Calculated properties

When an iridium-on-hafnium substitution in monoclinic HfO2 (P2_1/c) (charge -2, spin 1/2, about C1 symmetry, nucleus: Ir with 4 O at 1.93 to 2.08 Å and 1 Hf at 2.85 Å, part of the defect and with the most spin) is calculated with DD-PBE0 on HSE06 geometries (remark: transition-metal guests' couplings missed their lab check; this charge is never the stable one; much of the isotropic part may be the PAW potential's error; the PAW potential made test molecules' isotropic parts too large; the orbital term is left out, and may be large; the isotropic part lacks core polarization), the isotropic ¹⁹³Ir hyperfine coupling a is -45.6 MHz.
When the iridium interstitial in α-quartz SiO2 (charge 0, spin 1/2, about C1 symmetry, nucleus: Ir with 2 O at 1.97 to 2.11 Å and 1 Si at 2.25 Å, part of the defect and with the most spin) is calculated with DFT-HSE06 (remark: transition-metal guests' couplings missed their lab check; much of the isotropic part may be the PAW potential's error; the PAW potential made test molecules' isotropic parts too large; the orbital term is left out, and may be large; the isotropic part lacks core polarization; in a test radical the isotropic part was over 25% off the all-electron value), the isotropic ¹⁹³Ir hyperfine coupling a is 323 MHz.
When an iridium-on-germanium substitution in rutile GeO2 (charge +1, spin 1, about D2h symmetry, nucleus: Ir with 6 O at 1.92 to 1.93 Å, part of the defect and with the most spin) is calculated with DD-PBE0 on HSE06 geometries (remark: transition-metal guests' couplings missed their lab check; much of the isotropic part may be the PAW potential's error; the PAW potential made test molecules' isotropic parts too large; the orbital term is left out, and may be large; the isotropic part lacks core polarization), the isotropic ¹⁹³Ir hyperfine coupling a is -86.0 MHz.
We ran DD-PBE0 on HSE06 geometries on an iridium-on-gallium substitution in wurtzite GaN (P6_3mc) (charge 0, spin 1, about Cs symmetry, nucleus: Ir with 4 N at 2.02 to 2.13 Å, part of the defect and with the most spin) (remark: transition-metal guests' couplings missed their lab check; much of the isotropic part may be the PAW potential's error; the PAW potential made test molecules' isotropic parts too large; the orbital term is left out, and may be large; the isotropic part lacks core polarization) and found that its isotropic ¹⁹³Ir hyperfine coupling a is -60.3 MHz.